reactant complex of the gas-phase ligand exchange MoHCp(CO)3 + Zn(C2H5)2 → Mo(C2H5)Cp(CO)3 + ZnH(C2H5), S = 0 by ωB97X-D3(BJ) => Zn-H distance (bond that the reaction forms) 2.25 Å, Zn-H Mayer bond order (bond that the reaction forms) 0.07